Formula, System, Theory, Remark, "Integrated IR absorption intensity per cell, polarised along the surface normal [km/mol]"
low-cristobalite SiO2(101) (single-silanol coverage: 4.9 nm⁻²), "band of the bend of CH bonded to two C and Hf (mixed with the C-C stretch of CH bonded to two C and Hf; the 3rd highest in wavenumber of 5 such; 2 modes per cell) at the reacting site after the step O-Hf(C5H5)(NMe2)(OH)* + H2O → O-Hf(C5H5)(OH)2* + HNMe2 (earlier: HfCp(NMe2)3 binds at O-H and loses NMe2 as HNMe2, then H2O replaces the grafted group's NMe2 with OH, releasing HNMe2), simulation cell of 1.6 nm²", r2SCAN+rVV10, not checked against measurements; the product may have lower forms, 6.7